Computed values

Compound  Symmetry  System  Theory  Remark  Surface energy [J/m2]
MgCd2S3  Cmc21  (100) surface, 18.4 Å film  HSEsol+SOC  doubtful: it includes the strain energy of another functional's geometry  0.4